Computed values

Q: What does r2SCAN+U give for orthorhombic Ba6Ni7F26 in #71?
A: The energy of formation is -3.2 eV/atom.

Q: What does r²SCAN give for orthorhombic KNaLi2(SO4)2 in #19?
A: The energy of formation is -2.0 eV/atom.